tetragonal Mn$_2$PbAl (#123), constrained to the Mn$_2$GaAl lattice by DFT (LDA) => density of states within about 0.2 eV of the Fermi level 0.917 states/eV per atom, mean Fermi velocity 2.675 10⁵ m/s, spin polarisation near the Fermi level -68.32 %, largest spin moment on one atom 1.394 μB
monoclinic HfZrCoSi$_2$ (#12) by LAK => density of states within about 0.2 eV of the Fermi level 0.621 states/eV per atom
monoclinic TiTeSe$_2$ (#6), under uniaxial strain of +3.6% in the [100] direction, other dimensions fixed by HSE06+D3(BJ) (remark: doubtful: the average over energy may be far from the value at the Fermi level itself, and can even change the other way) => density of states within about 0.2 eV of the Fermi level 0.105 states/eV per atom
Zr5Zn4Al (P4/mmm) by r²SCAN+SOC => density of states within about 0.2 eV of the Fermi level 0.526 states/eV per atom
θ-tantalum mononitride, +6.75% shear deformation between [1$\bar{1}$00] and [11$\bar{2}$0] by optB88-vdW => density of states within about 0.2 eV of the Fermi level 0.036 states/eV per atom
orthorhombic CrMn$_2$AlB$_4$ (#47) by hybrid DFT (HSE06) => density of states within about 0.2 eV of the Fermi level 0.193 states/eV per atom, shear modulus (Hill average) 216.4 GPa, Young's modulus (Hill average) 519.3 GPa, Poisson's ratio (Hill average) 0.200, longitudinal speed of sound in a polycrystal 9.877 km/s, transverse speed of sound in a polycrystal 6.050 km/s
hexagonal YSn$_2$ (#191) by hybrid DFT (HSE06) => density of states within about 0.2 eV of the Fermi level 0.553 states/eV per atom, mean Fermi velocity 8.130 10⁵ m/s
hexagonal VRu$_3$ (#194), +1.8% shear deformation between [0001] and [11$\bar{2}$0] by MS1 => density of states within about 0.2 eV of the Fermi level 1.346 states/eV per atom
ReB3 (R-3m) by DFT-PBEsol => density of states within about 0.2 eV of the Fermi level 0.332 states/eV per atom
cubic YPd (#221) by mBEEF => density of states within about 0.2 eV of the Fermi level 0.559 states/eV per atom, mean Fermi velocity 7.810 10⁵ m/s, energy relative to the Cmcm structure 31.81 meV/atom
tetragonal Ta$_8$W (#139), +5.4% shear deformation between [100] and [001] by DFT (r2SCAN) => density of states within about 0.2 eV of the Fermi level 1.156 states/eV per atom, energy relative to the unstrained cell 12.89 meV/atom, shear stress 3.912 GPa
monoclinic IrGeTe$_4$ (#10), constrained to the IrSnTe$_4$ lattice by DFT (r2SCAN) => density of states within about 0.2 eV of the Fermi level 0.396 states/eV per atom